Simulation summary

Within DFT-PBEsol, a neutral B vacancy (site 1 of 2) in InB4Sb5 [Cm] (periodic cell with 30 atoms) is found to have a DOS within ~0.4 eV of E_F of 0.168 states/eV per atom.

Within rVV10, a two-dimensional structure of MnCoO4 [C2/m] (2-layer) (remark: doubtful) is found to have a WF of 7.79 eV.

Within DFT-HSE06, the (100) surface of CoPtPdNi [I-4m2] (5.6 Å film) is found to have a total magnetic moment per atom of 1.00 μB/atom.

A neutral Al vacancy in Sc6Al2CN [Fm-3m] (40-atom cell, from the pure elements) was studied in DFT-r2SCAN, where its ΔE_f equals 4.23 eV.